First-principles data

Si2GeO6 in C2, neutral F interstitial, 36-atom cell; DFT (PBE); maximum atomic displacement in the host lattice 0.569 Å
Ba1 Bi2 Mg2 in P-3m1, neutral F at an interstitial site, under +1.5% of biaxial strain in the (0001) plane, 30-atom cell; DFT (PBE); maximum atomic displacement in the host lattice 0.243 Å
B4 Ru1 Zn1 in Pmm2, neutral H at an interstitial site, 24-atom cell; DFT (PBE); maximum atomic displacement in the host lattice 0.094 Å
C3 La2 in I-43d, neutral vacant C site, 40-atom cell; DFT (PBE); maximum atomic displacement in the host lattice 0.362 Å
wurtzite GaN in P6_3mc, neutral N self-interstitial, 36-atom cell; DFT (PBEsol); maximum atomic displacement in the host lattice 0.761 Å
delafossite CuScO2 in R-3m, neutral vacant O site, 28-atom cell; DFT (PBE); maximum atomic displacement in the host lattice 0.357 Å
As1 Fe2 Li2 P1 in P4mm, neutral Fe self-interstitial, 24-atom cell; DFT (PBEsol); maximum atomic displacement in the host lattice 2.115 Å
Cu2InGaO4 in P-3m1, neutral H interstitial, 32-atom cell; DFT (PBEsol); maximum atomic displacement in the host lattice 0.085 Å
Ca6 Pb1 Sr1 in P4/mmm, neutral Pb self-interstitial, 32-atom cell; DFT (PBEsol); maximum atomic displacement in the host lattice 0.972 Å
Fe1 I3 in P-31m, neutral C at an interstitial site, 24-atom cell; rev-vdW-DF2; maximum atomic displacement in the host lattice 0.920 Å
rock-salt SnSe in Fm-3m, neutral Sn interstitial, 32-atom cell; DFT (PBEsol); maximum atomic displacement in the host lattice 0.345 Å
ordered Sc0.5Ga0.5N in Cm, neutral H at an interstitial site, under +1% of biaxial strain in the (11-20) plane, 32-atom cell; DFT (PBE); maximum atomic displacement in the host lattice 0.918 Å
tetragonal CsAuCl3 perovskite in I4/mmm, neutral O interstitial, 30-atom cell; DFT (PBEsol); maximum atomic displacement in the host lattice 1.086 Å
Eu1 O1 in Fm-3m, neutral H at an interstitial site, 32-atom cell; DFT (PBEsol); maximum atomic displacement in the host lattice 0.184 Å
Ti2GaAs3 in P-6m2, neutral Ga interstitial, 24-atom cell; DFT (PBEsol) (remark: doubtful: the cells may differ in a second way, such as a distortion that only some of them made, so their differences needn't come from the stated change); maximum atomic displacement in the host lattice 2.001 Å
Cu2As in P4/nmm, neutral N interstitial, 24-atom cell; DFT (PBEsol); maximum atomic displacement in the host lattice 0.484 Å
Na1 Sb1 Te2 in R-3m, neutral Cu at an interstitial site, 28-atom cell; r2SCAN meta-GGA; maximum atomic displacement in the host lattice 0.286 Å
ringwoodite (Mg2SiO4), neutral F at an interstitial site, 28-atom cell; DFT (PBEsol); maximum atomic displacement in the host lattice 1.075 Å
N1 Ta2 in P-31m, neutral H at an interstitial site, 27-atom cell; DFT (PBEsol); maximum atomic displacement in the host lattice 0.021 Å
α-quartz SiO2 in P3221, neutral Cu interstitial, 27-atom cell; DFT (PBEsol); maximum atomic displacement in the host lattice 0.640 Å
Na5 O6 Re1 in C2/m, neutral vacant O site (site 1 of 2), 36-atom cell; DFT (PBEsol); maximum atomic displacement in the host lattice 0.375 Å
SiC in P-6m2, neutral O interstitial, 36-atom cell; rev-vdW-DF2; maximum atomic displacement in the host lattice 1.305 Å
ordered Sc0.6In0.4N in C2/m, neutral O at an interstitial site, 30-atom cell; DFT (PBE); maximum atomic displacement in the host lattice 0.571 Å
Mo4STe7 in P3m1, neutral Cu interstitial, 36-atom cell; rev-vdW-DF2; maximum atomic displacement in the host lattice 0.371 Å
Bi1 Mn2 O6 Sb1 in R3, neutral Cu at an interstitial site, 30-atom cell; DFT (PBEsol); maximum atomic displacement in the host lattice 0.719 Å
ordered WSe0.25Te1.75 in Pm, neutral H at an interstitial site, 24-atom cell; rev-vdW-DF2; maximum atomic displacement in the host lattice 0.082 Å
CrB-type CaSi in Cmcm, neutral O interstitial, 32-atom cell; DFT (PBEsol); maximum atomic displacement in the host lattice 0.196 Å
As2 Cs2 Si1 in Ibam, neutral Li at an interstitial site, 30-atom cell; DFT (PBEsol); maximum atomic displacement in the host lattice 0.497 Å
LaPd2Ga3 in P6/mmm, neutral Ga interstitial, 36-atom cell; DFT (PBEsol); maximum atomic displacement in the host lattice 1.174 Å
Mg2Ag3In3 in P-6m2, neutral Ag interstitial, 24-atom cell; DFT (PBE); maximum atomic displacement in the host lattice 1.626 Å
Ga5 In1 N8 Sc2 in P-42m, neutral O at an interstitial site, 32-atom cell; DFT (PBEsol); maximum atomic displacement in the host lattice 0.616 Å
hexagonal close-packed Ru, neutral B at an interstitial site, 36-atom cell; DFT (PBEsol); maximum atomic displacement in the host lattice 0.120 Å